Relaxed structures from a DFT study of these cases:
- a Si vacancy with added 2 H near the interface of pseudomorphic Si0.5Ge0.5 on Si(001)
- a Si vacancy near the interface of pseudomorphic Si0.5Ge0.5 on Si(001)

They can include metastable forms and reference structures, such as a clean host or a free molecule. Learned potentials proposed many of the starting structures, and made any amorphous part.

A periodic cell (Ge60H2Si179), relaxed in r2SCAN:
241
Lattice="12.174 0 0 0 12.174 0 0 0 33.1968" pbc="T T T"
Ge 7.892 0.601 0.697
Si 11.573 1.823 0.681
Si 3.027 3.027 0.733
Si 6.653 4.273 0.675
Ge 10.327 5.476 0.675
Ge 1.816 6.674 0.721
Si 5.447 7.97 0.694
Ge 9.1 9.166 0.711
Ge 0.612 10.316 0.708
Si 4.251 11.577 0.73
Ge 0.014 0.027 2.118
Si 3.642 1.214 2.116
Ge 7.238 2.46 2.112
Ge 10.986 3.633 2.105
Si 2.404 4.821 2.117
Ge 6.063 6.115 2.06
Ge 9.775 7.321 2.137
Si 1.217 8.501 2.13
Si 4.882 9.768 2.102
Si 8.47 10.967 2.133
Si 1.856 0.616 3.519
Si 5.438 1.792 3.522
Ge 9.119 3.042 3.525
Si 0.619 4.258 3.525
Ge 4.223 5.475 3.506
Ge 7.892 6.728 3.533
Si 11.628 7.88 3.525
Ge 3.05 9.148 3.514
Si 6.675 10.363 3.516
Ge 10.311 11.557 3.514
Si 6.081 -0.001 4.905
Ge 1.224 2.429 4.947
Ge 4.865 3.619 4.949
Si 0.023 6.065 4.895
Si 3.647 7.305 4.906
Si 7.285 8.563 4.902
Ge 10.991 9.702 4.912
Si 2.466 11.005 4.908
Ge 9.724 1.213 4.996
Ge 8.498 4.872 4.969
Si 7.854 0.611 6.333
Ge 1.847 6.655 6.316
Ge 5.477 7.897 6.294
Ge 9.124 9.085 6.329
Ge 0.648 10.416 6.336
Si 4.27 11.592 6.28
Si 11.58 1.813 6.379
Si 3.041 3.051 6.368
Si 6.694 4.212 6.36
Ge 10.397 5.472 6.354
Ge 3.67 1.211 7.746
Si 7.279 2.407 7.727
Si 11.002 3.622 7.734
Ge 1.214 8.521 7.736
Ge 4.863 9.773 7.701
Ge 8.561 10.983 7.729
Si 0.019 0.035 7.788
Si 2.474 4.845 7.752
Ge 6.094 6.045 7.755
Si 9.729 7.274 7.764
Ge 9.15 3 9.093
Si 7.934 6.679 9.13
Si 10.397 11.539 9.146
Si 1.837 0.612 9.162
Si 5.499 1.852 9.15
Ge 0.645 4.231 9.164
Si 4.262 5.429 9.153
Ge 11.543 7.897 9.181
Ge 3.049 9.142 9.176
Ge 6.714 10.356 9.152
Si 4.854 3.626 10.543
Ge 8.533 4.855 10.525
Si 2.427 10.988 10.534
Ge 6.13 0.049 10.578
Ge 9.772 1.167 10.569
Si 1.291 2.407 10.577
Si 0.06 6.075 10.563
Ge 3.687 7.255 10.575
Ge 7.334 8.487 10.567
Si 10.94 9.745 10.559
Ge 10.397 5.482 11.939
Ge 0.618 10.353 11.939
Si 7.961 0.601 12.011
Ge 11.652 1.781 11.991
Si 3.078 3.029 11.97
Ge 6.687 4.197 11.965
Si 1.857 6.627 11.964
Si 5.514 7.869 11.968
Si 9.149 9.169 11.959
Ge 4.24 11.583 11.952
Ge 1.268 8.475 13.337
Ge 4.92 9.711 13.344
Si 3.677 1.23 13.361
Si 7.354 2.395 13.389
Ge 10.996 3.647 13.396
Si 2.466 4.839 13.364
Ge 6.084 6.062 13.41
Ge 9.72 7.327 13.363
Si 8.591 10.965 13.361
Si 0.052 12.126 13.418
Ge 1.91 0.562 14.806
Ge 5.503 1.781 14.791
Si 9.137 3.06 14.756
Si 0.671 4.257 14.757
Si 4.247 5.433 14.799
Si 7.932 6.652 14.787
Ge 11.591 7.924 14.778
Ge 3.108 9.063 14.812
Ge 6.767 10.358 14.775
Si 10.398 11.544 14.752
Ge 9.778 1.228 16.13
Ge 1.26 2.448 16.187
Si 4.884 3.632 16.163
Si 8.539 4.846 16.155
Ge 0.038 6.053 16.186
Si 3.688 7.232 16.209
Ge 7.344 8.476 16.197
Si 11.02 9.765 16.156
Si 6.122 12.133 16.232
Ge 2.582 10.899 16.311
Si 7.949 0.618 17.525
Si 6.713 4.212 17.508
Si 10.339 5.449 17.548
Si 9.229 9.117 17.517
Si 11.591 1.831 17.562
Si 3.112 3.013 17.573
Si 1.871 6.674 17.584
Si 5.496 7.853 17.596
Si 0.637 10.339 17.578
Si 4.476 11.438 17.775
Si 8.691 10.988 18.806
Si 0.054 0.018 18.914
Si 3.716 1.181 18.944
Si 7.32 2.418 18.906
Si 10.956 3.643 18.918
Si 2.457 4.836 18.933
Si 6.094 6 18.886
Si 9.753 7.291 18.901
Si 1.236 8.506 18.928
Si 5.09 9.523 19.204
H 7.562 10.57 19.662
Si 7.879 6.698 20.229
Si 1.86 0.619 20.282
Si 5.483 1.895 20.297
Si 9.122 3.06 20.271
Si 0.604 4.259 20.277
Si 4.256 5.491 20.289
Si 11.564 7.907 20.276
Si 3.054 9.113 20.314
Si 10.406 11.607 20.264
H 6.374 11.169 20.903
Si 7.004 8.572 21.349
Si 9.718 1.233 21.631
Si 1.205 2.437 21.638
Si 8.489 4.888 21.624
Si 12.139 6.079 21.637
Si 10.9 9.744 21.607
Si 2.408 10.955 21.644
Si 4.846 3.69 21.66
Si 3.574 7.278 21.669
Si 6.013 0.149 21.753
Si 8.922 9.196 22.794
Si 7.9 0.667 23.029
Si 11.539 1.844 22.993
Si 3.015 3.059 23.007
Si 6.673 4.294 23.003
Si 10.298 5.501 22.984
Si 1.761 6.681 23.02
Si 5.415 7.927 22.961
Si 0.553 10.352 22.985
Si 4.193 11.6 23.04
Si 9.623 7.378 24.246
Si 6.053 6.12 24.346
Si 4.83 9.749 24.346
Si 8.466 10.959 24.313
Si 12.134 0.01 24.351
Si 3.599 1.246 24.389
Si 7.284 2.481 24.379
Si 10.92 3.676 24.353
Si 2.394 4.873 24.374
Si 1.167 8.535 24.35
Si 1.772 0.63 25.73
Si 5.448 1.848 25.72
Si 9.108 3.072 25.731
Si 0.564 4.277 25.724
Si 4.228 5.498 25.71
Si 7.878 6.728 25.695
Si 11.471 7.95 25.657
Si 3.001 9.143 25.705
Si 6.656 10.361 25.702
Si 10.297 11.564 25.69
Si 12.107 6.125 27.044
Si 6.055 0.012 27.069
Si 9.701 1.221 27.066
Si 1.171 2.455 27.089
Si 4.841 3.673 27.076
Si 8.494 4.903 27.073
Si 3.611 7.321 27.069
Si 7.269 8.541 27.069
Si 10.912 9.755 27.066
Si 2.4 10.971 27.069
Si 7.878 0.619 28.433
Si 11.526 1.831 28.44
Si 3.012 3.062 28.434
Si 6.669 4.278 28.435
Si 10.314 5.5 28.439
Si 1.774 6.721 28.416
Si 5.442 7.922 28.426
Si 9.092 9.146 28.437
Si 0.575 10.36 28.424
Si 4.228 11.578 28.428
Si 12.156 0.01 29.796
Si 3.624 1.231 29.792
Si 7.274 2.444 29.797
Si 10.926 3.664 29.795
Si 2.399 4.894 29.784
Si 6.052 6.099 29.794
Si 9.702 7.321 29.801
Si 1.187 8.543 29.792
Si 4.841 9.748 29.784
Si 8.492 10.974 29.801
Si 11.536 7.928 31.149
Si 1.813 0.613 31.166
Si 5.443 1.839 31.162
Si 9.104 3.048 31.157
Si 0.592 4.262 31.151
Si 4.228 5.493 31.16
Si 7.873 6.707 31.159
Si 3.023 9.142 31.153
Si 6.66 10.358 31.152
Si 10.331 11.579 31.151
Si 6.038 0.001 32.514
Si 9.747 1.23 32.52
Si 1.216 2.442 32.53
Si 4.823 3.659 32.532
Si 8.465 4.865 32.507
Si 12.159 6.097 32.488
Si 3.647 7.328 32.521
Si 7.259 8.533 32.516
Si 10.937 9.754 32.504
Si 2.453 10.966 32.528

A periodic cell (Ge60H2Si179, charge -1, net moment 1 μB), relaxed in r2SCAN:
241
Lattice="12.174 0 0 0 12.174 0 0 0 33.1968" pbc="T T T"
Ge 7.902 0.595 0.701
Si 11.583 1.817 0.685
Si 3.038 3.022 0.739
Si 6.666 4.266 0.682
Ge 10.338 5.471 0.678
Ge 1.826 6.67 0.725
Si 5.458 7.964 0.698
Ge 9.11 9.162 0.713
Ge 0.621 10.31 0.711
Si 4.261 11.572 0.734
Ge 0.021 0.021 2.122
Si 3.649 1.208 2.12
Ge 7.246 2.453 2.117
Ge 10.992 3.628 2.109
Si 2.41 4.816 2.121
Ge 6.07 6.109 2.063
Ge 9.781 7.316 2.139
Si 1.224 8.496 2.134
Si 4.888 9.762 2.106
Si 8.477 10.962 2.136
Si 1.861 0.612 3.523
Si 5.443 1.789 3.526
Ge 9.124 3.039 3.529
Si 0.623 4.256 3.529
Ge 4.227 5.473 3.509
Ge 7.896 6.726 3.536
Si 11.632 7.877 3.527
Ge 3.054 9.146 3.518
Si 6.68 10.36 3.519
Ge 10.315 11.554 3.517
Si 0.023 6.062 4.897
Si 3.648 7.303 4.91
Si 7.286 8.56 4.905
Ge 10.992 9.698 4.915
Si 2.466 11.002 4.912
Si 6.081 12.17 4.908
Ge 9.724 1.21 4.999
Ge 1.224 2.425 4.95
Ge 4.863 3.617 4.951
Ge 8.498 4.87 4.972
Si 7.852 0.611 6.336
Ge 1.846 6.656 6.319
Ge 5.476 7.899 6.297
Ge 9.122 9.085 6.331
Ge 0.646 10.414 6.339
Si 4.268 11.592 6.284
Si 11.577 1.812 6.381
Si 3.039 3.051 6.371
Si 6.689 4.213 6.361
Ge 10.395 5.473 6.355
Ge 3.663 1.211 7.749
Si 7.269 2.409 7.726
Si 10.996 3.621 7.734
Ge 1.209 8.52 7.741
Ge 4.858 9.773 7.706
Ge 8.554 10.983 7.731
Si 0.012 0.033 7.789
Si 2.468 4.845 7.754
Ge 6.089 6.046 7.758
Si 9.724 7.274 7.765
Ge 9.137 3.007 9.088
Si 7.927 6.684 9.131
Si 10.388 11.542 9.148
Si 1.827 0.612 9.163
Si 5.491 1.855 9.152
Ge 0.636 4.233 9.164
Si 4.255 5.434 9.154
Ge 11.534 7.899 9.183
Ge 3.042 9.145 9.182
Ge 6.706 10.36 9.157
Si 4.844 3.631 10.542
Ge 8.522 4.86 10.526
Si 2.415 10.991 10.54
Ge 6.116 0.053 10.582
Ge 9.751 1.174 10.562
Si 1.276 2.407 10.575
Si 0.047 6.075 10.565
Ge 3.676 7.255 10.58
Ge 7.323 8.489 10.571
Si 10.928 9.747 10.559
Ge 10.383 5.488 11.945
Ge 0.602 10.356 11.94
Si 7.946 0.608 12.014
Ge 11.623 1.794 11.979
Si 3.063 3.033 11.963
Ge 6.675 4.206 11.964
Si 1.841 6.629 11.965
Si 5.502 7.875 11.974
Si 9.137 9.175 11.962
Ge 4.227 11.589 11.959
Ge 1.252 8.478 13.338
Si 3.659 1.243 13.361
Si 7.339 2.405 13.388
Ge 10.977 3.652 13.403
Si 2.448 4.837 13.361
Ge 6.069 6.067 13.415
Ge 9.704 7.333 13.369
Ge 4.903 9.716 13.351
Si 8.573 10.97 13.362
Si 0.015 12.141 13.4
Ge 1.863 0.585 14.772
Ge 5.489 1.798 14.791
Si 9.118 3.064 14.766
Si 0.653 4.264 14.761
Si 4.224 5.436 14.794
Si 7.915 6.661 14.796
Ge 11.575 7.931 14.784
Ge 3.084 9.07 14.812
Ge 6.752 10.366 14.78
Si 10.377 11.55 14.755
Ge 9.752 1.228 16.141
Ge 1.242 2.455 16.189
Si 4.875 3.65 16.172
Si 8.524 4.856 16.164
Ge 0.024 6.06 16.195
Si 3.679 7.234 16.202
Ge 7.316 8.482 16.208
Si 10.992 9.769 16.163
Si 6.091 12.146 16.224
Ge 2.522 10.936 16.26
Si 7.92 0.615 17.536
Si 6.698 4.249 17.531
Si 9.205 9.119 17.527
Si 11.575 1.828 17.57
Si 3.096 3.028 17.576
Si 10.327 5.455 17.558
Si 1.861 6.688 17.584
Si 5.452 7.898 17.6
Si 0.615 10.342 17.572
Si 4.387 11.458 17.698
Si 8.658 10.983 18.826
Si 0.037 0.01 18.923
Si 3.699 1.188 18.927
Si 7.311 2.432 18.909
Si 10.95 3.645 18.925
Si 2.454 4.852 18.934
Si 6.093 6.058 18.907
Si 9.734 7.292 18.918
Si 1.225 8.516 18.935
Si 5.051 9.643 19.116
H 7.524 10.526 19.661
Si 1.857 0.615 20.281
Si 5.478 1.881 20.292
Si 9.123 3.046 20.282
Si 0.607 4.259 20.278
Si 4.262 5.5 20.291
Si 7.884 6.72 20.28
Si 11.559 7.902 20.275
Si 3.07 9.133 20.267
Si 10.392 11.581 20.277
H 6.358 11.127 20.898
Si 7.141 8.61 21.456
Si 9.728 1.218 21.637
Si 1.213 2.434 21.639
Si 8.507 4.884 21.623
Si 12.159 6.082 21.642
Si 10.919 9.727 21.631
Si 2.426 10.948 21.635
Si 6.032 0.127 21.736
Si 4.859 3.688 21.653
Si 3.623 7.314 21.652
Si 9 9.133 22.884
Si 7.913 0.639 23.03
Si 11.553 1.833 22.997
Si 3.031 3.054 23.005
Si 6.69 4.284 23.005
Si 10.323 5.49 22.993
Si 1.805 6.693 23.003
Si 5.48 7.921 22.963
Si 0.582 10.344 22.985
Si 4.216 11.588 23.033
Si 9.693 7.348 24.306
Si 4.858 9.735 24.343
Si 8.499 10.94 24.33
Si 12.154 -0.001 24.353
Si 3.617 1.234 24.384
Si 7.301 2.464 24.375
Si 10.941 3.664 24.356
Si 2.418 4.875 24.367
Si 6.066 6.111 24.355
Si 1.196 8.526 24.355
Si 1.794 0.62 25.73
Si 5.466 1.836 25.72
Si 9.125 3.059 25.732
Si 0.59 4.27 25.722
Si 4.25 5.481 25.719
Si 7.902 6.709 25.704
Si 11.526 7.924 25.695
Si 3.031 9.134 25.706
Si 6.678 10.351 25.706
Si 10.321 11.558 25.703
Si 6.074 0.002 27.072
Si 9.724 1.214 27.074
Si 1.194 2.446 27.089
Si 4.857 3.657 27.084
Si 8.512 4.887 27.081
Si 12.149 6.104 27.07
Si 3.634 7.309 27.073
Si 7.29 8.528 27.072
Si 10.939 9.743 27.075
Si 2.421 10.96 27.071
Si 7.896 0.61 28.436
Si 11.548 1.827 28.444
Si 3.03 3.048 28.442
Si 6.686 4.264 28.441
Si 10.335 5.487 28.444
Si 1.808 6.705 28.434
Si 5.463 7.912 28.429
Si 9.113 9.137 28.439
Si 0.597 10.353 28.431
Si 4.247 11.569 28.432
Si 0.001 0.003 29.801
Si 3.639 1.219 29.799
Si 7.29 2.433 29.804
Si 10.945 3.655 29.803
Si 2.425 4.879 29.798
Si 6.069 6.088 29.798
Si 9.72 7.31 29.803
Si 1.206 8.534 29.798
Si 4.858 9.738 29.786
Si 8.508 10.964 29.803
Si 1.827 0.605 31.173
Si 5.457 1.829 31.167
Si 9.12 3.039 31.162
Si 0.609 4.255 31.159
Si 4.249 5.482 31.171
Si 7.889 6.698 31.162
Si 11.552 7.921 31.152
Si 3.04 9.134 31.158
Si 6.675 10.35 31.154
Si 10.346 11.573 31.154
Si 9.759 1.222 32.524
Si 1.229 2.435 32.536
Si 4.839 3.649 32.541
Si 8.477 4.857 32.511
Si 12.172 6.091 32.492
Si 3.661 7.32 32.526
Si 7.271 8.525 32.518
Si 10.949 9.748 32.506
Si 2.465 10.957 32.534
Si 6.05 12.166 32.519

A periodic cell (Ge60H2Si179, charge -2), relaxed in r2SCAN:
241
Lattice="12.174 0 0 0 12.174 0 0 0 33.1968" pbc="T T T"
Ge 7.903 0.597 0.698
Si 11.584 1.82 0.683
Si 3.038 3.025 0.739
Si 6.667 4.268 0.682
Ge 10.338 5.473 0.674
Ge 1.827 6.673 0.723
Si 5.458 7.967 0.695
Ge 9.111 9.165 0.709
Ge 0.621 10.314 0.709
Si 4.262 11.574 0.733
Ge 0.019 0.024 2.12
Si 3.647 1.211 2.119
Ge 7.245 2.454 2.117
Ge 10.991 3.631 2.107
Si 2.408 4.82 2.119
Ge 6.067 6.112 2.061
Ge 9.78 7.319 2.136
Si 1.222 8.5 2.132
Si 4.887 9.766 2.104
Si 8.475 10.964 2.133
Si 1.858 0.619 3.522
Si 5.44 1.795 3.524
Ge 9.122 3.045 3.528
Si 0.62 4.262 3.527
Ge 4.222 5.481 3.507
Ge 7.893 6.733 3.533
Si 11.629 7.883 3.524
Ge 3.051 9.153 3.517
Si 6.677 10.366 3.517
Ge 10.312 11.56 3.515
Si 6.077 0.002 4.906
Ge 1.219 2.432 4.949
Ge 4.856 3.623 4.947
Si 0.018 6.069 4.895
Si 3.642 7.31 4.909
Si 7.281 8.567 4.902
Ge 10.987 9.704 4.912
Si 2.461 11.009 4.912
Ge 9.719 1.215 4.998
Ge 8.492 4.877 4.969
Si 7.845 0.62 6.335
Ge 1.839 6.665 6.317
Ge 5.47 7.909 6.295
Ge 9.116 9.095 6.328
Ge 0.639 10.422 6.339
Si 4.262 11.601 6.283
Si 11.571 1.821 6.38
Si 3.032 3.06 6.37
Si 6.68 4.224 6.357
Ge 10.388 5.483 6.354
Ge 3.655 1.221 7.748
Si 7.257 2.42 7.72
Si 10.986 3.631 7.73
Ge 1.202 8.53 7.741
Ge 4.85 9.784 7.706
Ge 8.547 10.992 7.73
Si 0.003 0.042 7.787
Si 2.459 4.855 7.752
Ge 6.081 6.057 7.756
Si 9.715 7.285 7.762
Ge 9.122 3.024 9.08
Si 7.918 6.699 9.13
Si 10.378 11.554 9.147
Si 1.817 0.623 9.161
Si 5.482 1.868 9.151
Ge 0.625 4.244 9.162
Si 4.245 5.448 9.152
Ge 11.524 7.911 9.181
Ge 3.034 9.157 9.183
Ge 6.697 10.373 9.157
Si 4.832 3.645 10.538
Ge 8.512 4.876 10.524
Si 2.405 11.005 10.54
Ge 6.105 0.067 10.583
Ge 9.732 1.192 10.551
Si 1.263 2.419 10.573
Si 0.034 6.087 10.562
Ge 3.665 7.268 10.582
Ge 7.312 8.503 10.571
Si 10.918 9.759 10.56
Ge 10.371 5.506 11.945
Ge 0.591 10.369 11.941
Si 7.935 0.625 12.012
Ge 11.598 1.815 11.967
Si 3.049 3.05 11.958
Ge 6.663 4.227 11.961
Si 1.826 6.642 11.964
Si 5.491 7.891 11.976
Si 9.126 9.19 11.962
Ge 4.215 11.605 11.961
Ge 1.24 8.489 13.342
Si 3.646 1.266 13.356
Si 7.327 2.427 13.383
Ge 10.964 3.671 13.403
Si 2.438 4.851 13.359
Ge 6.054 6.082 13.418
Ge 9.686 7.349 13.373
Ge 4.889 9.732 13.354
Si 8.559 10.985 13.361
Si 12.159 12.165 13.381
Ge 1.825 0.618 14.74
Ge 5.479 1.826 14.786
Si 9.104 3.084 14.766
Si 0.643 4.279 14.761
Si 4.207 5.461 14.8
Si 7.897 6.679 14.804
Ge 11.558 7.947 14.789
Ge 3.071 9.082 14.815
Ge 6.739 10.385 14.781
Si 10.363 11.564 14.754
Ge 9.737 1.244 16.137
Si 6.071 -0.001 16.213
Ge 1.23 2.472 16.19
Si 4.865 3.677 16.176
Si 8.508 4.872 16.171
Ge 0.02 6.075 16.195
Si 3.688 7.258 16.218
Ge 7.29 8.499 16.216
Si 10.972 9.783 16.172
Ge 2.471 10.973 16.214
Si 7.905 0.637 17.53
Si 6.682 4.282 17.549
Si 9.18 9.135 17.534
Si 11.564 1.835 17.571
Si 3.086 3.054 17.578
Si 10.324 5.462 17.556
Si 1.858 6.71 17.584
Si 5.425 7.993 17.637
Si 0.602 10.354 17.568
Si 4.307 11.519 17.629
Si 8.627 11.002 18.83
Si 0.024 0.015 18.929
Si 3.693 1.22 18.923
Si 7.279 2.441 18.918
Si 10.942 3.65 18.93
Si 2.45 4.875 18.933
Si 6.071 6.114 18.911
Si 9.743 7.304 18.913
Si 1.232 8.534 18.94
Si 5.03 9.832 19.084
H 7.433 10.639 19.626
Si 3.089 9.176 20.241
Si 1.858 0.616 20.275
Si 5.495 1.787 20.327
Si 9.12 3.017 20.279
Si 0.61 4.258 20.276
Si 4.267 5.492 20.299
Si 7.918 6.662 20.269
Si 11.57 7.901 20.273
Si 10.375 11.578 20.278
H 6.863 9.544 20.899
Si 6.082 12.003 21.491
Si 1.211 2.429 21.637
Si 4.873 3.646 21.625
Si 8.521 4.844 21.634
Si 0.001 6.081 21.641
Si 3.647 7.338 21.623
Si 10.953 9.73 21.631
Si 2.449 10.959 21.642
Si 9.703 1.194 21.652
Si 7.332 8.404 21.721
Si 7.812 0.572 22.928
Si 11.546 1.818 22.99
Si 3.046 3.037 22.993
Si 6.69 4.245 23.002
Si 10.345 5.468 22.996
Si 1.832 6.701 22.99
Si 5.463 7.884 23.029
Si 9.145 9.116 23.02
Si 0.609 10.354 22.985
Si 4.299 11.599 22.957
Si 7.314 2.4 24.333
Si 2.434 4.866 24.349
Si 4.864 9.758 24.332
Si 8.501 10.97 24.332
Si 3.64 1.201 24.352
Si 10.95 3.644 24.36
Si 6.074 6.062 24.377
Si 9.752 7.293 24.371
Si 1.213 8.526 24.352
Si 12.163 12.172 24.356
Si 1.814 0.619 25.717
Si 5.475 1.821 25.698
Si 9.118 3.038 25.716
Si 0.605 4.262 25.713
Si 4.251 5.46 25.731
Si 7.911 6.688 25.721
Si 11.572 7.91 25.727
Si 3.047 9.139 25.701
Si 6.69 10.341 25.703
Si 10.327 11.568 25.703
Si 9.733 1.217 27.079
Si 1.205 2.438 27.081
Si 4.867 3.632 27.079
Si 8.521 4.863 27.084
Si 0.002 6.084 27.085
Si 3.644 7.307 27.068
Si 7.298 8.52 27.072
Si 10.944 9.745 27.072
Si 2.427 10.96 27.066
Si 6.08 12.17 27.064
Si 7.901 0.607 28.433
Si 11.557 1.831 28.443
Si 3.038 3.039 28.439
Si 6.69 4.252 28.441
Si 10.343 5.479 28.442
Si 1.827 6.7 28.442
Si 5.47 7.906 28.428
Si 9.12 9.132 28.438
Si 0.604 10.356 28.427
Si 4.254 11.564 28.427
Si 0.006 0.005 29.798
Si 3.644 1.212 29.797
Si 7.294 2.425 29.806
Si 10.95 3.652 29.807
Si 2.439 4.871 29.8
Si 6.074 6.081 29.796
Si 9.727 7.305 29.8
Si 1.211 8.534 29.795
Si 4.862 9.734 29.783
Si 8.513 10.961 29.799
Si 11.557 7.921 31.15
Si 10.35 11.574 31.149
Si 1.831 0.604 31.173
Si 5.46 1.826 31.168
Si 9.122 3.038 31.163
Si 0.615 4.255 31.158
Si 4.257 5.479 31.174
Si 7.894 6.696 31.158
Si 3.043 9.135 31.157
Si 6.678 10.349 31.151
Si 9.761 1.221 32.522
Si 1.231 2.435 32.535
Si 4.843 3.646 32.543
Si 8.478 4.856 32.509
Si 0.002 6.092 32.489
Si 3.663 7.319 32.524
Si 7.273 8.524 32.515
Si 10.951 9.749 32.501
Si 2.467 10.957 32.533
Si 6.051 12.164 32.517
